Computed values

| Compound | System | Method | Remark | log10[k(250 °C)/s⁻¹] for the adsorbed precursor state reacting |
|---|---|---|---|---|
| amorphous HfO2 with 6.7 OH per nm² | reaction MoCp2H2 → MoH(C5H5)2* + H* (MoCp2H2 = bis(cyclopentadienyl)dihydridomolybdenum), 1.19 nm² cell, gas at 10 Pa | transition-state theory on HSE06-D3(BJ)//r2SCAN+rVV10 | r2SCAN+rVV10 missed its lab check on sticking probabilities; from a constrained structure, not a true saddle; one patch of a glass that a learned potential made; with estimated vibrations | -13.6 |